Computed values

According to DFT-PBEsol, NiPbC (F-43m) has a heat of formation of 1.53 eV per atom.
At the PET-OMat-S (machine-learned potential) level, LiLaPbP2 (Pmmm) shows a heat of formation of -0.72 eV per atom.
According to DFT (LDA), Al2AsSb (R3m) has a heat of formation of -0.31 eV per atom.
At the DFT-PBEsol level, Ga2AlPAs2 (Cm) shows a heat of formation of -0.38 eV per atom.
At the DFT-PBE level, In2GaP3 (C2221) shows a heat of formation of -0.28 eV per atom.
At the DFT-r2SCAN level, InAlO3 (R32) shows a heat of formation of -2.52 eV per atom.
At the DFT (LDA) level, Sc3Ga2Al3N8 (Cm) (remark: doubtful: it includes the strain energy of another functional's geometry) shows a heat of formation of -1.53 eV per atom.
At the TPSS level, NiZnGa2 (P-3m1) (remark: doubtful: it includes the strain energy of another functional's geometry) shows a heat of formation of -0.13 eV per atom.
According to PET-OMAD-S+D3(BJ) (machine-learned potential), K2Al2SSe3 (P3m1) has a heat of formation of -0.87 eV per atom.
According to DFT-r2SCAN, NiAs-type TiSb (initialized in the P63/mmc phase) has a heat of formation of -0.57 eV per atom. When it is measured, the formation enthalpy is -140.6 kJ/mol (combustion calorimetry).
According to PET-MAD-S 1.6 (machine-learned potential), HfSi3C2Ge2 (P3m1) has a heat of formation of 0.16 eV per atom.
At the DFT-PBE level, MnLi2Sn (Fm-3m) shows a heat of formation of -0.04 eV per atom.